DFT results

ωB97M-V//r²SCAN+rVV10 predicts that HfCp(NMe2)3 adsorbed on amorphous SiO2 with 4.1 OH per nm² (coverage 0.69 per nm², reacted: HfC11H24N3 (with H from the surface, on O)) (remark: the same calculation in r2SCAN+rVV10 missed its lab check; one small patch, and a learned potential made the glass; the surface is metastable, as it has a lower form; other products may be lower) has a reactive chemisorption energy, gas-phase reference (negative = exothermic) of -2.72 eV.
RPBE gives PH3 adsorbed on bare Ni(111) (coverage 1.20 per nm², reacted: split into PH (on Ni) and 2 × H (on Ni), 2 P-H bonds opened) (remark: the same calculation in r2SCAN+rVV10 missed its lab check; other products may be lower) a reactive chemisorption energy, gas-phase reference (negative = exothermic) of -1.83 eV.
RPBE-D3//r²SCAN+rVV10 gives B₂H₆ adsorbate on hydroxylated hexagonal wurtzite ZnO(101̄0) with surface densities of 3.0 nm⁻² terminal OH, 3.0 nm⁻² bridging OH and 3.0 nm⁻² H₂O (coverage 0.75 per nm², reacted: 1 of its B on 1 O, rearranged, and in the adsorbate 1 B-H bond opened, and in the surface 1 O-H bond opened and 1 O-H bond formed) (remark: not checked against measurements; other products may be lower) a reactive chemisorption energy, gas-phase reference (negative = exothermic) of -0.77 eV.
ωB97M-V//r²SCAN+rVV10 predicts that HCl adsorbed on hydroxylated MgO(111), with 13.1 bridging OH per nm² (coverage 1.09 per nm², reacted: split into Cl (unbound) and H (on O), 1 Cl-H bond opened) (remark: not checked against measurements; other products may be lower) has a reactive chemisorption energy, gas-phase reference (negative = exothermic) of -1.00 eV.